{"compound": "SiH2(NEt2)2 adsorbed on fluorinated monoclinic HfO2(-111), with 18.3 F per nm²", "system": "not dissociated, surface concentration 0.57E14 cm-2", "method": "r2SCAN+rVV10", "remark": "not checked against measurements; the surface is metastable, as it has a lower form; a bond of the surface opens", "adsorption energy (negative if bound) [eV]": -1.24}
{"compound": "atomic F adsorbed on Si(111), with one CH3 on each top Si atom", "system": "coverage of 0.87 nm⁻²", "method": "RPBE-D3//r2SCAN+rVV10", "remark": "not checked against measurements; a bond of the surface opens", "adsorption energy (negative if bound) [eV]": -2.69, "adsorption energy (against half a free F2 molecule) [eV]": -1.71}